Simulation summary

1. pristine Cu(111) against a methylated amorphous SiO₂ model of SiOCH bearing 2.8 Si-CH₃ and 1.4 OH groups per nm², initial uptake of bis(ethylcyclopentadienyl)ruthenium after the inhibitor pyrrole (100 Pa; a layer with a one-molecule gap in each cell wherever it stays), under 10 Pa of precursor: transition-state theory on r2SCAN+rVV10 (no better than guessing on published processes) (remark: this method missed its lab check on sticking probabilities; first steps on ideal surfaces, not a film's selectivity; one patch of a glass that a learned potential made; the slab may have a lower form; this approach missed its lab check on selectivity; uptake on Cu(111) is rough; uptake on SiOCH may be too high) log10 of the uptake rate on Cu(111) over that on SiOCH (250 °C) 9.8, log10 of the uptake rate on Cu(111) over that on SiOCH (350 °C) 7.5